[DFT-r2SCAN] barium indium aluminum fluoride BaInAlF6 [P3m1, trigonal]: largest shear thickness coupling k2 = 17.7 %, largest clamped film e31f = 1.60 C/m², largest harvesting figure = 12.0 GPa
[r2SCAN+rVV10 and r2SCAN] HgO (mercury(II) oxide) [P3_221, trigonal]: largest shear thickness coupling k2 = 0.0 %, largest clamped film e31f = 0.03 C/m², largest harvesting figure = 0 GPa
[r2SCAN+U and HSE06] InGaVF6 [P312]: largest shear thickness coupling k2 = 0.3 %, largest clamped film e31f = 0.10 C/m², largest harvesting figure = 0.13 GPa
[DFT-r2SCAN] ordered AgTe0.5S1.5 [Cc, monoclinic]: largest shear thickness coupling k2 = 11.7 %, largest clamped film e31f = 0.40 C/m², largest harvesting figure = 1.4 GPa
[DFT-r2SCAN] N2OTiZn2 [Cmc2_1, orthorhombic]: largest shear thickness coupling k2 = 5.4 %, largest clamped film e31f = 0.90 C/m², largest harvesting figure = 8.1 GPa
[DFT-r2SCAN] calcium bismuth oxide CaBiO3 [R3, rhombohedral]: largest shear thickness coupling k2 = 3.4 %, largest clamped film e31f = 1.08 C/m², largest harvesting figure = 5.1 GPa
[DFT-r2SCAN] Hf2ON2 [P1]: largest shear thickness coupling k2 = 0.2 %, largest clamped film e31f = 0.29 C/m², largest harvesting figure = 0.37 GPa
[DFT-r2SCAN] MoO3 (molybdenum(VI) oxide) [Pc, monoclinic]: largest shear thickness coupling k2 = 85.6 %, largest clamped film e31f = 6.45 C/m², largest harvesting figure = 50.8 GPa
[r2SCAN+rVV10 and r2SCAN] Ga2Te5 [Cmc21]: largest shear thickness coupling k2 = 21.1 %, largest clamped film e31f = 1.34 C/m², largest harvesting figure = 3.6 GPa
[DFT-r2SCAN] mercury zinc sulfide Hg2ZnS3 [P3m1, trigonal]: largest shear thickness coupling k2 = 5.4 %, largest clamped film e31f = 0.55 C/m², largest harvesting figure = 1.9 GPa
[r2SCAN+U+rVV10 and HSE06] W2OF8 [P1]: largest shear thickness coupling k2 = 1.1 %, largest clamped film e31f = 0.13 C/m², largest harvesting figure = 0.24 GPa
[r2SCAN+U and HSE06] calcium molybdenum oxide Ca3Mo2O7 [Cc, monoclinic]: largest shear thickness coupling k2 = 1.3 %, largest clamped film e31f = 0.60 C/m², largest harvesting figure = 2.4 GPa
[r2SCAN and HSE06] thallium vanadium sulfide TlV5S8 [Cm, monoclinic]: largest shear thickness coupling k2 = 1.0 %, largest clamped film e31f = 0.29 C/m², largest harvesting figure = 0.46 GPa
[DFT-r2SCAN] lanthanum magnesium aluminum sulfide La3MgAlS7 [P6_3, hexagonal]: largest shear thickness coupling k2 = 17.4 %, largest clamped film e31f = 1.26 C/m², largest harvesting figure = 7.2 GPa
[DFT-r2SCAN] Hg4OF6 [P63mc]: largest shear thickness coupling k2 = 4.0 %, largest clamped film e31f = 0.47 C/m², largest harvesting figure = 1.5 GPa
[r2SCAN+U and HSE06] manganese chromium tantalum oxide Mn2CrTaO6 [R3, rhombohedral]: largest shear thickness coupling k2 = 3.6 %, largest clamped film e31f = 1.10 C/m², largest harvesting figure = 4.9 GPa